DFT results

| formula | symmetry | theory | calculated bandgap energy [eV] |
|---|---|---|---|
| F6 Ga1 In1 | R-3, no. 148 | DD-r²SCANH with spin-orbit coupling | 10.6 |
| Ca1 O6 Pt3 | C2/m, no. 12 | HSE | 1.7 |